## hafnium silicate (space group I4₁/amd, no. 141), Hᵢ–Si_Hf, charge +2, spin 1/2, about C1 symmetry, nucleus: Hf with 8 O at 2.05 to 2.56 Å, 2.15 Å from the atom with the most spin
DD-PBE0 on HSE06 geometries results
atomic spin population (Voronoi partitioning): -0.011 electrons

## monoclinic hafnium oxide (space group P2₁/c, no. 14), W_Hf–Sc_Hf, charge 0, spin 1/2, about C1 symmetry, nucleus: Hf with 7 O at 2.04 to 2.23 Å, 3.42 Å from the atom with the most spin
PBEsol on HSE06 geometries results
atomic spin population (Voronoi partitioning): 0.008 electrons

## zinc-blende gallium arsenide (space group F-43m, no. 216), Si_As–O_As, charge -1, spin 1/2, about C1 symmetry, nucleus: Ga with 3 As at 2.46 to 2.47 Å, with the most spin
HSE results
remark: this charge is never the stable one
atomic spin population (Voronoi partitioning): 0.400 electrons
Ns↑ − Ns↓ in the atom's PAW sphere: 0.116 electrons
atomic p spin population ρp (PAW sphere): 0.191 electrons
integrated d spin density inside the atomic PAW sphere: -0.002 electrons

## α-quartz silica (space group P3₂21, no. 154), Hg_Si defect, charge -1, spin 1/2, about C2 symmetry, nucleus: Si with 4 O at 1.59 to 1.63 Å, 3.21 Å from the atom with the most spin, mean of 2 alike
HSE results
atomic spin population (Voronoi partitioning): 0.001 electrons
Ns↑ − Ns↓ in the atom's PAW sphere: -0.001 electrons
atomic p spin population ρp (PAW sphere): -0.001 electrons
integrated d spin density inside the atomic PAW sphere: 0.002 electrons

## 4H-silicon carbide, Os_Si defect, 4H polytype, charge +2, spin 1, on the quasi-cubic site of Si, about C3v symmetry, nucleus: Si with 4 C at 1.86 to 1.94 Å, 3.11 Å from the atom with the most spin, mean of 3 alike
HSE results
atomic spin population (Voronoi partitioning): 0.027 electrons
Ns↑ − Ns↓ in the atom's PAW sphere: 0.005 electrons
atomic p spin population ρp (PAW sphere): 0.016 electrons
integrated d spin density inside the atomic PAW sphere: 0.002 electrons

## A-type lanthanum oxide, Hᵢ–N_O, charge +1, spin 1/2, on the O site with 6 La at a mean 2.73 Å, about C1 symmetry, nucleus: La with 6 O at 2.31 to 2.79 Å and 1 N at 2.80 Å, 2.8 Å from the atom with the most spin
HSE results
remark: this charge is never the stable one
atomic spin population (Voronoi partitioning): 0.007 electrons
Ns↑ − Ns↓ in the atom's PAW sphere: 0.001 electrons
atomic p spin population ρp (PAW sphere): 0.005 electrons
integrated d spin density inside the atomic PAW sphere: -0.001 electrons
atomic f spin population ρf (PAW sphere): 0.001 electrons

## diamond cubic silicon (space group Fd-3m, no. 227), Te_Si–Bi_Si, charge 0, spin 1/2, about C3v symmetry, nucleus: Si with 4 Si at 2.35 to 2.36 Å, 3.87 Å from the atom with the most spin, mean of 3 alike
r2SCAN on HSE06 geometries results
remark: probably depends on the cell's size
atomic spin population (Voronoi partitioning): 0.011 electrons

## rutile SnO2 (space group P42/mnm), Rh on Sn's site, charge +1, spin 1, about D2h symmetry, nucleus: Sn with 6 O at 2.05 to 2.14 Å, 3.72 Å from the atom with the most spin, mean of 4 alike
r2SCAN on HSE06 geometries results
atomic spin population (Voronoi partitioning): 0.000 electrons

## ordered Hf₀.₅Zr₀.₅O₂ (space group Pc, no. 7), Cr_Hf defect, polar orthorhombic phase, Hf and Zr in alternate (001) planes, charge -1, spin 3/2, about C1 symmetry, nucleus: Cr with 6 O at 1.94 to 2.21 Å, part of the defect and with the most spin
PBEsol on HSE06 geometries results
atomic spin population (Voronoi partitioning): 2.807 electrons

## C (space group Fd-3m), S on C's site next to Si on C's site, charge -1, spin 1/2, about Cs symmetry, nucleus: C with 4 C at 1.50 to 1.57 Å, 1.5 Å from the atom with the most spin
r2SCAN on HSE06 geometries results
atomic spin population (Voronoi partitioning): 0.005 electrons

## monoclinic zirconia (space group P2₁/c, no. 14), Co_Zr defect, charge +1, spin 2, about C1 symmetry, nucleus: Zr with 7 O at 2.04 to 2.28 Å, 3.15 Å from the atom with the most spin
PBEsol on HSE06 geometries results
remark: a lower, rearranged state exists; the ground state is unsure; another electronic state than HSE06's
atomic spin population (Voronoi partitioning): 0.002 electrons

## wurtzite aluminum nitride, Ti_Al–S_N, charge 0, spin 1, about C3v symmetry, nucleus: Ti with 4 N at 2.04 to 2.42 Å and 1 S at 2.35 Å, part of the defect and with the most spin
DD-PBE0 on HSE06 geometries results
atomic spin population (Voronoi partitioning): 1.478 electrons

## cubic gallium phosphide, As_Ga defect, charge -1, spin 1/2, about C3v symmetry, nucleus: P with 4 Ga at 2.36 to 2.37 Å, 3.68 Å from the atom with the most spin, mean of 3 alike
DD-PBE0 on HSE06 geometries results
remark: a mean over unlike nuclei or directions
atomic spin population (Voronoi partitioning): 0.006 electrons

## rutile TiO2 (space group P42/mnm), Ni on Ti's site, charge +1, spin 1/2, about C1 symmetry, nucleus: Ti with 6 O at 1.80 to 2.19 Å, 2.19 Å from the atom with the most spin
HSE results
remark: this charge is never the stable one; the ground state is unsure
atomic spin population (Voronoi partitioning): -0.014 electrons
Ns↑ − Ns↓ in the atom's PAW sphere: -0.001 electrons
atomic p spin population ρp (PAW sphere): -0.003 electrons
integrated d spin density inside the atomic PAW sphere: -0.012 electrons